{"formula": "Sc2TeS2", "sg": "Immm", "xc": "r2SCAN+rVV10", "remark": "without LO-TO splitting", "ω_max(Γ) [cm⁻¹]": 338}